Compound, Symmetry, System, Theory, Remark, Result
amorphous phase of In-Ga-Zn-O with 2:3:1 cation stoichiometry, -, "O atom (bonded to 1 In and 2 Ga; 2.79 Å from the defect) at an O vacancy (charge 0; the missing O was bonded to 2 In and 2 Ga; nearest metals Ga at 1.7 Å, In at 1.9 Å, Ga at 2.6 Å, In at 2.7 Å and Ga at 3.6 Å)", r²SCAN, such values missed their lab check; a learned potential made the glass, ¹⁷O C_Q 4.12 MHz; EFG asymmetry parameter η 0.49
amorphous Ga-Zn oxide (Ga:Zn = 2:1), -, "O atom (bonded to 2 Ga and 1 Zn at 1.82 to 1.95 Å), defect-free, quenched sample 5", HSE06 on r2SCAN geometries, such values missed their lab check; a learned potential made the glass, ¹⁷O C_Q 5.39 MHz
transition state of the gas-phase protolysis Ni(CH2CHCH2)Cp + HBr → NiCpBr + CH3CHCH2, -, on the triplet surface, ωB97X-D3(BJ), -, d(Ni–C) of the breaking bond 2.09 Å; Ni-C Mayer bond order (breaking bond) 1.45; d(H–Br) of the breaking bond 1.45 Å; H-Br Mayer bond order (breaking bond) 0.87; Ni-Br distance (forming bond) 3.02 Å; Mayer bond index for the forming Ni-Br bond 0.17
DB_In (back bonds to 2 As + 1 O) near the Al2O3/InAs interface on the In-terminated (001) face of InAs, -, "0.7 Å into the InAs from interface 2, the lower cation-terminated (001) face of InAs against Al2O3, total charge +1, reaction: In-H → bare In + H in a nearby bond", HSE, "one path at one site in one model; the atom ends bonded to another, not bare; may include a change elsewhere in the stack; not checked against measurements", activation energy of the reverse reaction 1.08 eV
rutile titanium dioxide, -, "substitutional molybdenum impurity at the titanium site, Q = +1, S = 1/2, point group ~Cs", PBEsol on HSE06 geometries, its structure isn't quite that of the measured centre, N↑ − N↓ summed over all Mo atoms 0.61 electrons; N↑ − N↓ summed over all O atoms 0.14 electrons; N↑ − N↓ summed over all Ti atoms 0.24 electrons
Ta2AlC, #194, "vacancy-mediated migration of germanium, substitutional on the Al site, paired with V_Al", PBEsol on r2SCAN geometries, not checked against measurements; activation energies built on it missed their lab check, "in-plane migration barrier, (001) plane 0.74 eV; highest saddle-point energy for solute jumps, relative to the most stable solute–vacancy pair 0.48 eV"
ZrB2, P6/mmm, "Hf migration by the vacancy mechanism, on Zr's site, paired with a vacancy of Zr, rich limits set by the pure elements or spontaneous vacancies, ignoring other compounds", optB86b-vdW on r2SCAN geometries, the same calculation in r2SCAN missed its lab check; may not be converged with the cell's size; diffusion in real samples may be far faster, diffusion activation energy at the equilibrium vacancy concentration under Zr-rich conditions 11.51 eV; diffusion activation energy at the equilibrium vacancy concentration under B-rich conditions 8.35 eV
MoOCl4 on silicon-terminated tetragonal MoSi2(112) with a pre-existing N(CH3)2 coverage of 3.2 per nm², -, 1.24 nm² of surface per periodic cell, optB88-vdW//rev-vdW-DF2, the same calculation in rev-vdW-DF2 missed its lab check on clean surfaces, binding energy to the surface (negative if bound) -2.78 eV
"second intermediate in the aqueous cleavage of the Si-C bond of SiF3-CH2F (a cluster model of a low-k film, as made or after a plasma) by acid hydrolysis with H3O⁺", -, "3 further explicit waters, etchant at 1 mol/L, associative path; at this point: adduct", B3LYP-D4/C-PCM, -, Si–C(leaving group) distance 1.890 Å; length of the new Si-O bond 1.691 Å; angle θ between the newly formed bond and the bond to the leaving group (LG) 123 °
"niobium interstitial in hydrogenated silicon nitride glass (SiN:H), 20 at.% hydrogen", -, "charge 0 e, most stable site in each amorphous cell, cell-averaged", r²SCAN, not checked against measurements; the glass is a bond-switching model, solution energy with bulk niobium as the reference state 1.08 eV; insertion energy relative to an isolated Nb atom -5.34 eV
amorphous In-Zn mixed oxide with a molar In-to-Zn ratio of 1:5, -, "O atom (bonded to 4 Zn; 3.84 Å from the defect) at interstitial H (charge -1; as a hydroxyl; nearest metals Zn at 2.5 Å, Zn at 2.5 Å, Zn at 2.6 Å, Zn at 2.7 Å and In at 2.9 Å)", r²SCAN, "not checked against measurements; a learned potential made the glass; it may ionize in a larger cell; metals trap two of the electrons, and in HSE06 such forms are almost never as stable as charge +1; includes a lasting rearrangement of the glass; without the cell's charged background, about 0.2 eV higher per unit of positive charge; with the core hole its sign may differ", "O 1s binding energy shift in the initial-state approximation, relative to the O mean in the pristine film 0.50 eV; change in the atom's initial-state O 1s binding energy on introducing the defect 0.42 eV"
clean W(110), -, "surface W atom (bonded to 10 W, and to Si of the adsorbate; level with the adsorbate-free surface's top heavy atom) beside reacted SiH2 (split into Si (on W) and 2 × H (on W)), θ = 0.88 nm⁻²", r2SCAN+rVV10, other products may be lower, min. W-W bond distance 2.67 Å; largest bonded W–W distance 3.32 Å; W(surface)-Si(adsorbate) bond distance 2.43 Å
amorphous Al2O3 with 7.2 F per nm², -, "O atom (bonded to C) of intact adsorbed CO2, coverage 0.90 per nm²", PBEsol ΔSCF on r2SCAN+rVV10 geometries, "its lab check passed, but had no case like this; one small patch, and a learned potential made the glass; the surface is metastable, as it has a lower form; less sure, as electrons probably drifted into a level that the hole pulls down", "O 1s core ionization energy (relative to the vacuum level of the surface with no adsorbate, calibrated using one experimental peak) 542.24 eV; O 1s core-level shift with respect to the substrate line 4.50 eV"
HfO2, Pca21, "Al on Hf's site next to Ti on Hf's site, charge 0, spin 1/2, about C1 symmetry, nucleus: Hf with 7 O at 2.02 to 2.26 Å, 2.23 Å from the atom with the most spin", PBEsol on HSE06 geometries, "a lower, rearranged state exists; the electron may be partly the host's own; the isotropic part lacks core polarization", Hf-177 isotropic HFCC -8.37 MHz; dipolar ¹⁷⁷Hf hyperfine coupling constant T (A∥ = a_iso + 2T) -0.20 MHz
alpha-quartz silica, #154, "substitutional magnesium impurity at the silicon site next to a substitutional aluminum impurity at the silicon site, lowest-energy configuration for each charge state", HSE, the pair may not be bound; the supercell may bias an open shell's anisotropy; depends on the cell's size; its two charges lie on unlike sites or axes; not checked against measurements, "(-1/-2) charge transition level above the VBM at -1.5% hydrostatic volume change 3.366 eV; (-1/-2) charge transition level above the VBM at +1.5% hydrostatic volume change 3.426 eV; defect level E(-1/-2) − Ev, (001) biaxial strain of -2% 3.264 eV; defect level E(-1/-2) − Ev, (001) biaxial strain of +2% 3.536 eV; (-1/-2) charge transition level above the VBM at -1% strain under uniaxial stress along [100], most favorable defect orientation 3.390 eV; (-1/-2) charge transition level above the VBM at +1% strain under uniaxial stress along [100], most favorable defect orientation 3.429 eV"
H3O⁺-assisted cleavage of the Si–N bond of Si(NH2)3-NHSi(OH)3 (a Si3N4 model cluster) by HF in water, -, "associative reaction path, 1 M etchant as a preformed complex, 3 added explicit waters", ωB97M-V/SMD//B3LYP-D4, "this method missed its lab check; probably overstates the barrier, as another protonated group would leave first; ωB97M-V's Si-N barriers are far below those from measured etch rates", largest free energy barrier at 25 °C measured from the reactants or any preceding minimum 56.8 kJ/mol; log10 of the Eyring rate constant per bond (s⁻¹) at 25 °C and 1 M preassociated etchant 2.9